DFT results

We ran r²SCAN on L21 MgNi2Sb and found that its density ρ is 7.67 g/cm3, its E_compound − E_competing phases is 127 meV/atom, its cohesive energy of the solid is 3.59 eV atom⁻¹ and its electronic density of states at the Fermi level N(EF) is 0.39 per eV per atom.
When AuMn2 [C2/c] is calculated with r²SCAN, the density ρ is 10.83 g/cm3, the E_compound − E_competing phases is 90 meV/atom, the cohesive energy of the solid is 3.55 eV atom⁻¹ and the electronic density of states at the Fermi level N(EF) is 0.35 per eV per atom.
When Ir2NbNi4Ta [Amm2] is calculated with r²SCAN, the density ρ is 14.12 g/cm3, the cohesive energy of the solid is 6.36 eV atom⁻¹ and the electronic density of states at the Fermi level N(EF) is 0.32 per eV per atom.
When O3SbTl [R-3] is calculated with optB86b-vdW, the density ρ is 6.97 g/cm3 and the E_compound − E_competing phases is -83 meV/atom.
We ran r²SCAN+rVV10 on MoNe2S2 [P3m1] and found that its density ρ is 3.50 g/cm3, its E_compound − E_competing phases is 24 meV/atom and its cohesive energy of the solid is 3.03 eV atom⁻¹.
We ran r²SCAN on AlCu2Ti [I4/mmm] and found that its density ρ is 6.25 g/cm3, its E_compound − E_competing phases is 40 meV/atom, its cohesive energy of the solid is 4.31 eV atom⁻¹ and its electronic density of states at the Fermi level N(EF) is 0.44 per eV per atom.
We ran r²SCAN on PdZn2 [P6_222] and found that its density ρ is 9.36 g/cm3, its E_compound − E_competing phases is 26 meV/atom, its cohesive energy of the solid is 2.77 eV atom⁻¹ and its electronic density of states at the Fermi level N(EF) is 0.31 per eV per atom.
When Li13Sb3Te2 [C2/m] is calculated with r²SCAN+rVV10, the density ρ is 3.41 g/cm3, the E_compound − E_competing phases is 19 meV/atom and the cohesive energy of the solid is 2.78 eV atom⁻¹.